Cd3ZnSe4 in P-4m2 | GGA-PBEsol (remark: without LO-TO splitting) | maximum zone-center phonon frequency (no LO-TO splitting): 210 cm-1
zirconium gold germanide (ZrAuGe2) in P4/nmm | GGA-PBEsol (remark: without LO-TO splitting) | maximum zone-center phonon frequency (no LO-TO splitting): 219 cm-1
zirconium silver germanide (ZrAgGe2) in P4/nmm | GGA-PBEsol (remark: without LO-TO splitting) | maximum zone-center phonon frequency (no LO-TO splitting): 228 cm-1
Li2SnSSe2 in Imm2 | LC-ωPBE (remark: without LO-TO splitting) | maximum zone-center phonon frequency (no LO-TO splitting): 369 cm-1